Simulation summary

PBEsol (partly with r2SCAN force constants) + T-matrix and Boltzmann transport predicts that an interstitial Mg atom in zinc blende aluminum phosphide (q = +2, n_def = 1 × 10²⁰ cm⁻³, no scattering by free carriers) (remark: the same calculation in r2SCAN missed its lab check on dopants that give free carriers; the defect's scattering is probably a little low) has a lattice thermal conductivity κ_L at 200 K of 83.6 W/m-K, a lattice thermal conductivity κ_L at 400 K of 40.6 W/m-K and a lattice thermal conductivity κ_L at 600 K of 27.1 W/m-K. LAK on r2SCAN geometries predicts that an H atom (no metal; nearest O at 2.91 and 3.33 Å; H at 0.747 Å) at an O vacancy with two H 3.0 Å away (charge +1; as H2; the missing O was bonded to 1 Ga and 2 Zn; the metals nearest to the vacant site are Ga at 1.8 Å, Zn at 2.6 Å, Zn at 2.8 Å, In at 3.1 Å and Ga at 3.7 Å) in amorphous InGaZnO4 of low density (4.75 g/cm³) (remark: a learned potential made the glass; the structure isn't a minimum in HSE06; this form is never the stable one in HSE06) has a local s spin magnetization inside the PAW sphere of 0.001 electrons.